monoclinic Ba2SnPbO6 (space group C2/m), +1% uniaxial strain parallel to [100] | r2SCAN | V/N 15 A^3/atom
tetragonal CaNbP (space group P4/nmm) | PET-MAD-S 1.6 (machine-learned potential) | wavenumber of the lowest-lying optical phonon at the Brillouin zone centre (negative if imaginary) 165.9 cm^-1
orthorhombic NbZr3 (space group Pmm2), cell parameters taken from HfZr3 | PBEsol+DMFT | calculated bandgap energy 0.0 eV
rhombohedral Zn2AlIn3O8 (space group R-3m) | r²SCAN+D4 (remark: doubtful) | harmonic mean of the directional hole effective masses 1.446 m_0